Relaxed structures from a DFT study of SiH2Cl adsorbed on Ni/Si-terminated NiSi(111) precovered with 0.6 iPr-dad per nm²

They can include metastable forms and reference structures, such as a clean host or a free molecule. Learned potentials proposed many of the starting structures, and made any amorphous part.

A slab (C8ClH18N2Ni56Si65), relaxed in rev-vdW-DF2 with the first 68 atoms held:
150
Lattice="12.7812 0 0 -2.3901 12.0786 0 0 0 25" pbc="T T F"
Si 12.391 1.375 6
Si 5.402 4.395 6
Si 11.195 7.415 6
Si 4.207 10.434 6
Ni 7.761 0.351 6.214
Ni 0.773 3.371 6.214
Ni 6.566 6.391 6.214
Ni -0.422 9.41 6.214
Si 2.795 2.331 6.349
Si 8.588 5.351 6.349
Si 1.6 8.37 6.349
Si 7.393 11.39 6.349
Si 8.068 2.721 6.425
Si 1.08 5.741 6.425
Si 6.873 8.76 6.425
Si -0.115 11.78 6.425
Ni 10.09 1.681 6.56
Ni 3.102 4.701 6.56
Ni 8.895 7.721 6.56
Ni 1.907 10.74 6.56
Si 5.46 0.657 6.774
Si 11.253 3.677 6.774
Si 4.265 6.697 6.774
Si 10.058 9.716 6.774
Ni 4.741 2.824 7.511
Ni 10.534 5.844 7.511
Ni 3.546 8.863 7.511
Ni 9.339 11.883 7.511
Ni 1.213 1.257 7.78
Ni 7.007 4.277 7.78
Ni 0.018 7.296 7.78
Ni 5.811 10.316 7.78
Si 7.483 0.404 8.517
Si 0.494 3.424 8.517
Si 6.288 6.443 8.517
Si -0.701 9.463 8.517
Ni 8.646 2.4 8.731
Ni 1.658 5.42 8.731
Ni 7.451 8.439 8.731
Ni 0.463 11.459 8.731
Si 10.668 1.36 8.866
Si 3.16 1.75 8.942
Si 3.68 4.379 8.866
Si 8.953 4.77 8.942
Si 9.473 7.399 8.866
Si 1.965 7.789 8.942
Si 2.485 10.419 8.866
Si 7.758 10.809 8.942
Ni 5.182 0.71 9.077
Ni 10.975 3.73 9.077
Ni 3.987 6.749 9.077
Ni 9.78 9.769 9.077
Si 6.345 2.706 9.291
Si -0.643 5.725 9.291
Si 5.15 8.745 9.291
Si -1.838 11.765 9.291
Ni -0.167 1.853 10.028
Ni 5.627 4.873 10.028
Ni -1.362 7.892 10.028
Ni 4.432 10.912 10.028
Ni 9.087 0.286 10.296
Ni 2.099 3.305 10.296
Ni 7.892 6.325 10.296
Ni 0.903 9.345 10.296
Si 8.368 2.453 11.033
Si 1.38 5.472 11.033
Si 7.173 8.492 11.033
Si 0.185 11.512 11.033
Ni 3.727 1.421 11.231
Ni 9.522 4.441 11.236
Ni 8.333 10.496 11.248
Ni 2.535 7.491 11.26
Si 5.749 0.37 11.419
Si 11.539 3.378 11.413
Si 4.542 6.405 11.411
Si 9.821 6.813 11.448
Si 10.335 9.436 11.416
Si 11.039 0.759 11.464
Si 4.03 3.789 11.494
Si 2.847 9.853 11.451
Ni 6.056 2.739 11.573
Ni -0.93 5.75 11.579
Ni 4.864 8.792 11.584
Ni -2.111 11.792 11.582
Si 0.255 7.743 11.735
Si 1.442 1.74 11.777
Si 7.231 4.74 11.795
Si 6.052 10.777 11.765
Ni 0.693 3.912 12.539
Ni 6.483 6.917 12.525
Ni 7.691 0.884 12.568
Ni -0.566 9.963 12.679
Ni 9.945 2.302 12.818
Ni 1.744 11.391 12.845
Ni 2.957 5.358 12.857
Ni 8.739 8.338 12.856
Si 3.388 1.375 13.627
Si 9.178 4.323 13.64
Si 8.007 10.428 13.641
Ni 11.557 0.429 13.693
Ni 4.517 3.472 13.723
Ni 10.286 6.426 13.661
Si 2.245 7.399 13.675
Ni 3.303 9.489 13.669
Si 6.464 2.351 13.94
Ni -0.103 7.502 13.895
Si 5.253 8.371 13.947
Ni 5.634 10.641 13.932
Ni 1.06 1.717 13.965
Si 11.854 2.8 14.027
Ni 6.839 4.622 13.992
Si -0.619 5.259 13.982
Si 4.914 5.856 14.022
Si 10.719 8.687 13.981
Si -1.546 11.579 14.026
Si 3.711 11.878 13.964
Si 9.306 0.533 14.242
Si 8.082 6.527 14.219
Si 1.084 9.547 14.206
Si 2.305 3.587 14.252
N 10.759 9.328 15.608
C -1.508 10.656 15.854
H 2.971 10.066 16.041
N 0.901 10.15 15.97
H 9.795 7.647 16.296
H 8.142 9.511 16.404
C -0.169 10.77 16.412
H -2.205 11.271 16.444
Si 8.944 0.997 16.513
C 10.106 8.619 16.727
H 4.66 0.299 16.802
C 2.16 10.199 16.779
H 7.512 1.265 16.85
Cl 10.002 2.713 17.102
H 2.04 8.058 17.164
C 8.848 9.329 17.23
H -0.03 11.477 17.238
H 7.044 11.972 17.394
H -0.813 7.777 17.47
C 2.388 11.526 17.49
C 2.182 8.997 17.721
H 9.081 10.295 17.706
C 11.095 8.323 17.854
H 3.421 11.543 17.867
H 8.341 8.705 17.98
H 3.153 8.95 18.234
H -1.338 9.254 18.332
H 1.723 11.668 18.356
H 1.387 9.076 18.479
H 10.612 7.713 18.631

A slab (C8ClH18N2Ni56Si65), relaxed in rev-vdW-DF2 with the first 68 atoms held:
150
Lattice="12.7812 0 0 -2.3901 12.0786 0 0 0 25" pbc="T T F"
Si 12.391 1.375 6
Si 5.402 4.395 6
Si 11.195 7.415 6
Si 4.207 10.434 6
Ni 7.761 0.351 6.214
Ni 0.773 3.371 6.214
Ni 6.566 6.391 6.214
Ni -0.422 9.41 6.214
Si 2.795 2.331 6.349
Si 8.588 5.351 6.349
Si 1.6 8.37 6.349
Si 7.393 11.39 6.349
Si 8.068 2.721 6.425
Si 1.08 5.741 6.425
Si 6.873 8.76 6.425
Si -0.115 11.78 6.425
Ni 10.09 1.681 6.56
Ni 3.102 4.701 6.56
Ni 8.895 7.721 6.56
Ni 1.907 10.74 6.56
Si 5.46 0.657 6.774
Si 11.253 3.677 6.774
Si 4.265 6.697 6.774
Si 10.058 9.716 6.774
Ni 4.741 2.824 7.511
Ni 10.534 5.844 7.511
Ni 3.546 8.863 7.511
Ni 9.339 11.883 7.511
Ni 1.213 1.257 7.78
Ni 7.007 4.277 7.78
Ni 0.018 7.296 7.78
Ni 5.811 10.316 7.78
Si 7.483 0.404 8.517
Si 0.494 3.424 8.517
Si 6.288 6.443 8.517
Si -0.701 9.463 8.517
Ni 8.646 2.4 8.731
Ni 1.658 5.42 8.731
Ni 7.451 8.439 8.731
Ni 0.463 11.459 8.731
Si 10.668 1.36 8.866
Si 3.16 1.75 8.942
Si 3.68 4.379 8.866
Si 8.953 4.77 8.942
Si 9.473 7.399 8.866
Si 1.965 7.789 8.942
Si 2.485 10.419 8.866
Si 7.758 10.809 8.942
Ni 5.182 0.71 9.077
Ni 10.975 3.73 9.077
Ni 3.987 6.749 9.077
Ni 9.78 9.769 9.077
Si 6.345 2.706 9.291
Si -0.643 5.725 9.291
Si 5.15 8.745 9.291
Si -1.838 11.765 9.291
Ni -0.167 1.853 10.028
Ni 5.627 4.873 10.028
Ni -1.362 7.892 10.028
Ni 4.432 10.912 10.028
Ni 9.087 0.286 10.296
Ni 2.099 3.305 10.296
Ni 7.892 6.325 10.296
Ni 0.903 9.345 10.296
Si 8.368 2.453 11.033
Si 1.38 5.472 11.033
Si 7.173 8.492 11.033
Si 0.185 11.512 11.033
Ni 9.533 4.441 11.216
Ni 8.33 10.48 11.235
Ni 3.731 1.448 11.256
Ni 2.528 7.477 11.265
Si 5.749 0.377 11.409
Si 11.024 0.765 11.448
Si 11.534 3.39 11.41
Si 4.546 6.412 11.414
Si 10.339 9.406 11.431
Si 4.04 3.814 11.459
Si 9.833 6.789 11.485
Si 2.842 9.844 11.464
Ni 6.058 2.752 11.58
Ni -0.918 5.749 11.577
Ni 4.856 8.782 11.577
Ni -2.117 11.784 11.583
Si 1.451 1.702 11.736
Si 7.252 4.743 11.789
Si 0.243 7.766 11.752
Si 6.038 10.783 11.792
Ni 7.682 0.886 12.541
Ni 6.494 6.923 12.539
Ni -0.509 9.95 12.563
Ni 0.635 3.915 12.672
Ni 9.941 2.285 12.847
Ni 8.739 8.328 12.849
Ni 1.768 11.407 12.823
Ni 2.937 5.361 12.856
Si 9.234 4.357 13.613
Si 7.984 10.369 13.633
Ni 11.491 0.388 13.665
Si 3.455 1.363 13.67
Ni 4.509 3.465 13.676
Ni 10.364 6.451 13.714
Si 2.158 7.433 13.66
Ni 3.31 9.512 13.687
Ni 1.099 1.48 13.898
Si 6.466 2.352 13.946
Ni -0.157 7.742 13.922
Si 5.238 8.375 13.938
Si 11.912 2.654 13.984
Ni 6.845 4.625 13.97
Si -0.331 5.53 14.017
Si 4.91 5.854 13.971
Si 10.659 8.846 14.033
Ni 5.64 10.65 13.984
Si -1.788 11.318 13.988
Si 3.708 11.885 14.015
Si 9.283 0.48 14.232
Si 2.287 3.507 14.203
Si 8.123 6.51 14.235
Si 1.091 9.687 14.251
N 11.968 3.306 15.608
C -0.282 4.632 15.845
H 4.186 3.985 16.032
N 2.117 4.095 15.971
H 10.98 1.646 16.311
H 9.343 3.524 16.392
C 1.058 4.729 16.414
H -0.972 5.256 16.437
Si 0.777 10.153 16.53
C 11.3 2.619 16.732
C 3.379 4.101 16.778
H 3.519 6.276 16.883
H -0.645 10.344 16.951
H 1.582 11.332 16.985
H 3.23 1.947 17.08
C 10.047 3.349 17.22
H 1.202 5.43 17.246
H 0.367 1.762 17.492
C 3.626 5.397 17.536
C 3.388 2.862 17.671
H 10.287 4.319 17.682
Cl 1.479 8.518 17.655
C 12.281 2.326 17.866
H 4.659 5.382 17.915
H 9.534 2.739 17.98
H 4.363 2.779 18.174
H -0.139 3.258 18.333
H 2.601 2.923 18.438
H 2.961 5.519 18.405
H 11.789 1.733 18.651

A slab (C8ClH18N2Ni56Si65), relaxed in rev-vdW-DF2 with the first 68 atoms held:
150
Lattice="12.7812 0 0 -2.3901 12.0786 0 0 0 25" pbc="T T F"
Si 12.391 1.375 6
Si 5.402 4.395 6
Si 11.195 7.415 6
Si 4.207 10.434 6
Ni 7.761 0.351 6.214
Ni 0.773 3.371 6.214
Ni 6.566 6.391 6.214
Ni -0.422 9.41 6.214
Si 2.795 2.331 6.349
Si 8.588 5.351 6.349
Si 1.6 8.37 6.349
Si 7.393 11.39 6.349
Si 8.068 2.721 6.425
Si 1.08 5.741 6.425
Si 6.873 8.76 6.425
Si -0.115 11.78 6.425
Ni 10.09 1.681 6.56
Ni 3.102 4.701 6.56
Ni 8.895 7.721 6.56
Ni 1.907 10.74 6.56
Si 5.46 0.657 6.774
Si 11.253 3.677 6.774
Si 4.265 6.697 6.774
Si 10.058 9.716 6.774
Ni 4.741 2.824 7.511
Ni 10.534 5.844 7.511
Ni 3.546 8.863 7.511
Ni 9.339 11.883 7.511
Ni 1.213 1.257 7.78
Ni 7.007 4.277 7.78
Ni 0.018 7.296 7.78
Ni 5.811 10.316 7.78
Si 7.483 0.404 8.517
Si 0.494 3.424 8.517
Si 6.288 6.443 8.517
Si -0.701 9.463 8.517
Ni 8.646 2.4 8.731
Ni 1.658 5.42 8.731
Ni 7.451 8.439 8.731
Ni 0.463 11.459 8.731
Si 10.668 1.36 8.866
Si 3.16 1.75 8.942
Si 3.68 4.379 8.866
Si 8.953 4.77 8.942
Si 9.473 7.399 8.866
Si 1.965 7.789 8.942
Si 2.485 10.419 8.866
Si 7.758 10.809 8.942
Ni 5.182 0.71 9.077
Ni 10.975 3.73 9.077
Ni 3.987 6.749 9.077
Ni 9.78 9.769 9.077
Si 6.345 2.706 9.291
Si -0.643 5.725 9.291
Si 5.15 8.745 9.291
Si -1.838 11.765 9.291
Ni -0.167 1.853 10.028
Ni 5.627 4.873 10.028
Ni -1.362 7.892 10.028
Ni 4.432 10.912 10.028
Ni 9.087 0.286 10.296
Ni 2.099 3.305 10.296
Ni 7.892 6.325 10.296
Ni 0.903 9.345 10.296
Si 8.368 2.453 11.033
Si 1.38 5.472 11.033
Si 7.173 8.492 11.033
Si 0.185 11.512 11.033
Ni 9.528 4.441 11.227
Ni 8.339 10.478 11.211
Ni 3.711 1.437 11.254
Ni 2.537 7.49 11.258
Si 5.741 0.379 11.409
Si 11.547 3.385 11.401
Si 4.57 6.43 11.402
Si 10.339 9.423 11.408
Si 11.03 0.75 11.463
Si 4.039 3.814 11.457
Si 9.829 6.804 11.452
Si 2.842 9.859 11.463
Ni 6.053 2.747 11.577
Ni -0.919 5.747 11.588
Ni 4.862 8.8 11.584
Ni -2.12 11.777 11.558
Si 0.255 7.746 11.738
Si 1.423 1.738 11.842
Si 7.237 4.746 11.792
Si 6.062 10.783 11.785
Ni 7.697 0.879 12.527
Ni 6.505 6.929 12.534
Ni 0.695 3.918 12.604
Ni -0.566 9.969 12.674
Ni 9.925 2.283 12.823
Ni 2.989 5.421 12.823
Ni 8.748 8.332 12.846
Ni 1.749 11.417 12.854
Si 3.418 1.431 13.621
Si 9.197 4.341 13.622
Si 8.046 10.404 13.607
Ni 11.549 0.431 13.695
Ni 4.552 3.5 13.678
Ni 10.303 6.441 13.67
Si 2.243 7.431 13.675
Ni 3.312 9.52 13.683
Si 6.477 2.341 13.938
Si 11.817 2.83 13.947
Ni -0.101 7.556 13.9
Si 5.262 8.39 13.95
Ni 6.861 4.619 13.99
Si -0.582 5.318 14.007
Si 4.947 5.876 14.033
Si 10.706 8.709 13.988
Ni 5.654 10.661 13.964
Si -1.561 11.579 13.988
Si 3.729 11.91 13.978
Ni 1.069 1.75 14.127
Si 9.308 0.472 14.243
Si 2.375 3.761 14.216
Si 8.095 6.534 14.236
Si 1.088 9.583 14.208
N 10.754 9.363 15.611
H 0.978 1.583 15.805
C -1.507 10.693 15.84
H 2.969 10.077 16.046
N 0.901 10.186 15.967
Si 1.727 2.925 16.247
H 9.771 7.701 16.315
H 8.134 9.581 16.401
C -0.171 10.803 16.408
H -2.206 11.315 16.423
C 10.091 8.674 16.736
H 4.684 0.317 16.8
C 2.157 10.22 16.782
H 2.78 2.376 17.152
H 2.009 8.08 17.165
C 8.838 9.402 17.228
H -0.034 11.501 17.244
Cl 0.319 3.891 17.45
H -0.84 7.817 17.492
C 2.399 11.545 17.492
C 2.162 9.016 17.723
H 9.078 10.371 17.694
C 11.075 8.381 17.868
H 3.431 11.55 17.872
H 8.325 8.79 17.985
H 3.132 8.955 18.236
H -1.345 9.313 18.334
H 1.732 11.699 18.354
H 1.368 9.104 18.48
H 10.584 7.788 18.654

A slab (C8ClH18N2Ni56Si65), relaxed in rev-vdW-DF2 with the first 68 atoms held:
150
Lattice="12.7812 0 0 -2.3901 12.0786 0 0 0 25" pbc="T T F"
Si 12.391 1.375 6
Si 5.402 4.395 6
Si 11.195 7.415 6
Si 4.207 10.434 6
Ni 7.761 0.351 6.214
Ni 0.773 3.371 6.214
Ni 6.566 6.391 6.214
Ni -0.422 9.41 6.214
Si 2.795 2.331 6.349
Si 8.588 5.351 6.349
Si 1.6 8.37 6.349
Si 7.393 11.39 6.349
Si 8.068 2.721 6.425
Si 1.08 5.741 6.425
Si 6.873 8.76 6.425
Si -0.115 11.78 6.425
Ni 10.09 1.681 6.56
Ni 3.102 4.701 6.56
Ni 8.895 7.721 6.56
Ni 1.907 10.74 6.56
Si 5.46 0.657 6.774
Si 11.253 3.677 6.774
Si 4.265 6.697 6.774
Si 10.058 9.716 6.774
Ni 4.741 2.824 7.511
Ni 10.534 5.844 7.511
Ni 3.546 8.863 7.511
Ni 9.339 11.883 7.511
Ni 1.213 1.257 7.78
Ni 7.007 4.277 7.78
Ni 0.018 7.296 7.78
Ni 5.811 10.316 7.78
Si 7.483 0.404 8.517
Si 0.494 3.424 8.517
Si 6.288 6.443 8.517
Si -0.701 9.463 8.517
Ni 8.646 2.4 8.731
Ni 1.658 5.42 8.731
Ni 7.451 8.439 8.731
Ni 0.463 11.459 8.731
Si 10.668 1.36 8.866
Si 3.16 1.75 8.942
Si 3.68 4.379 8.866
Si 8.953 4.77 8.942
Si 9.473 7.399 8.866
Si 1.965 7.789 8.942
Si 2.485 10.419 8.866
Si 7.758 10.809 8.942
Ni 5.182 0.71 9.077
Ni 10.975 3.73 9.077
Ni 3.987 6.749 9.077
Ni 9.78 9.769 9.077
Si 6.345 2.706 9.291
Si -0.643 5.725 9.291
Si 5.15 8.745 9.291
Si -1.838 11.765 9.291
Ni -0.167 1.853 10.028
Ni 5.627 4.873 10.028
Ni -1.362 7.892 10.028
Ni 4.432 10.912 10.028
Ni 9.087 0.286 10.296
Ni 2.099 3.305 10.296
Ni 7.892 6.325 10.296
Ni 0.903 9.345 10.296
Si 8.368 2.453 11.033
Si 1.38 5.472 11.033
Si 7.173 8.492 11.033
Si 0.185 11.512 11.033
Ni 3.733 1.421 11.238
Ni 2.545 7.461 11.216
Ni 9.522 4.469 11.26
Ni 8.321 10.496 11.259
Si 5.742 0.347 11.432
Si 11.539 3.397 11.409
Si 4.037 3.785 11.444
Si 4.547 6.412 11.41
Si 10.34 9.433 11.409
Si 11.024 0.786 11.466
Si 9.832 6.833 11.462
Si 2.843 9.811 11.483
Ni 6.066 2.724 11.58
Ni -0.931 5.773 11.583
Ni 4.875 8.771 11.577
Ni -2.132 11.803 11.576
Si 7.243 4.723 11.741
Si 1.439 1.725 11.792
Si 0.265 7.763 11.788
Si 6.035 10.788 11.754
Ni 0.693 3.905 12.54
Ni -0.492 9.943 12.535
Ni 7.676 0.891 12.565
Ni 6.427 6.936 12.679
Ni 9.95 2.351 12.829
Ni 2.951 5.303 12.842
Ni 8.732 8.384 12.852
Ni 1.751 11.349 12.851
Si 3.383 1.308 13.634
Si 2.244 7.376 13.611
Ni 11.497 0.455 13.687
Ni 4.504 3.402 13.658
Si 9.246 4.386 13.681
Ni 10.297 6.487 13.686
Ni 3.367 9.474 13.712
Si 7.953 10.455 13.652
Ni 6.896 4.511 13.907
Ni 5.636 10.756 13.928
Si -1.747 11.397 13.936
Ni 1.04 1.595 13.984
Si 6.405 2.269 13.983
Si 11.887 2.826 14.017
Si -0.535 5.365 13.951
Si 4.919 5.666 13.978
Ni -0.142 7.638 13.969
Si 5.436 8.544 14.015
Si 10.709 8.872 13.957
Si 3.675 11.869 14.036
Si 9.28 0.62 14.249
Si 2.296 3.499 14.228
Si 8.079 6.549 14.224
Si 1.128 9.528 14.238
N 4.977 6.299 15.609
C 5.466 7.638 15.846
N 7.885 7.19 15.973
H 9.953 7.078 16.078
H 4.053 4.605 16.316
H 2.34 6.413 16.372
C 6.801 7.789 16.405
H 4.753 8.247 16.428
Si 8.954 0.92 16.548
H 9.244 9.481 16.564
C 4.33 5.592 16.734
C 9.139 7.31 16.788
H 7.535 1.163 16.953
Cl 10.05 2.576 17.243
C 3.045 6.275 17.207
H 6.923 8.514 17.219
C 9.377 8.711 17.34
H 7.081 11.821 17.313
H 8.969 5.235 17.432
H 6.21 4.823 17.513
H 3.242 7.259 17.66
H 10.414 8.773 17.7
C 5.315 5.348 17.876
C 9.129 6.232 17.867
H 2.552 5.652 17.969
H 8.722 8.95 18.193
H 5.628 6.297 18.343
H 10.096 6.224 18.39
H 8.335 6.424 18.606
H 4.842 4.737 18.659
